First-principles data

1. dissociation of adsorbed cyclo[C(CH2CH3)(O)CHCHCHCH] into adsorbed EtCp and adsorbed O on the Ru(0001) surface: optB88-vdW//rev-vdW-DF2 (remark: not checked against measurements) reaction energy for separately adsorbed reactants and products -1.44 eV
2. reaction Ir(EtCp)(CO)2* + O* → Ir(cyclo[C(CHCH3)CHCHCHCH])(CO)2* + OH* on Ir(111): optB88-vdW//rev-vdW-DF2 (remark: this method puts whole depositions too far uphill) reaction energy for separately adsorbed reactants and products -0.28 eV